orthorhombic dicalcium stannide / r2SCAN / G-modulus 19.4 GPa / Young's modulus 48.6 GPa / Poisson coefficient 0.25 / ρ 3.45 g/cm^3 / bulk modulus −V(∂P/∂V) 30.5 GPa / A_U 0.63; vs experiment: density 3.47 g/cm³ (single crystal, 273 K)
PtTeS (space group P3m1, trigonal) / r2SCAN+rVV10 / G-modulus 40.3 GPa / Young's modulus 99.9 GPa / Poisson coefficient 0.24 / ρ 9.37 g/cm^3 / bulk modulus −V(∂P/∂V) 49.6 GPa / A_U 3.0
GaTi3N2 (space group P63/mmc, hexagonal) / r2SCAN / G-modulus 127 GPa / Young's modulus 314 GPa / Poisson coefficient 0.23 / ρ 5.68 g/cm^3 / bulk modulus −V(∂P/∂V) 195 GPa / A_U 0.08
Cu3Co3S8 (space group R-3m, rhombohedral) / r2SCAN / G-modulus 43.4 GPa / Young's modulus 116 GPa / Poisson coefficient 0.33 / ρ 4.82 g/cm^3 / bulk modulus −V(∂P/∂V) 115 GPa / A_U 0.03
MgHgO2 (space group C2/c, monoclinic) / r2SCAN / G-modulus 43.5 GPa / Young's modulus 114 GPa / Poisson coefficient 0.32 / ρ 8.19 g/cm^3 / bulk modulus −V(∂P/∂V) 97.8 GPa / A_U 3.2
CaSc4Zn5 (space group P4/mmm, tetragonal) / r2SCAN / G-modulus 45.4 GPa / Young's modulus 112 GPa / Poisson coefficient 0.23 / ρ 4.67 g/cm^3 / bulk modulus −V(∂P/∂V) 70.1 GPa / A_U 0.84
ZrTiAs2 (space group P-3m1, trigonal) / r2SCAN / G-modulus 73.6 GPa / Young's modulus 185 GPa / Poisson coefficient 0.25 / ρ 6.35 g/cm^3 / bulk modulus −V(∂P/∂V) 125 GPa / A_U 0.73
Sc5Co (space group C2/m) / r2SCAN / G-modulus 38.5 GPa / Young's modulus 95.2 GPa / Poisson coefficient 0.24 / ρ 3.59 g/cm^3 / bulk modulus −V(∂P/∂V) 60.2 GPa / A_U 0.31